Calculated properties

dissociation of bis(trimethylsilyl)amide from PH2(hmds) in the gas phase, hmds: bis(trimethylsilyl)amido by B2GP-PLYP-D3(BJ)//ωB97X-D3(BJ) (remark: not checked against measurements) => bond dissociation energy at 0 K 3.41 eV